Calculated properties

## AsI3 (solid), molecular crystal, space group R-3, Z = 2 in the primitive cell
rev-vdW-DF2 results
remark: the crystal's bond lengths may be wrong, to judge by measurements
mean distance between bonded arsenic and iodine atoms: 2.846 angstrom
shortest intermolecular iodine–arsenic contact distance: 2.92 angstrom
shortest I···I contact between neighboring molecules: 4.02 angstrom
shortest As···As contact between neighboring molecules: 4.14 angstrom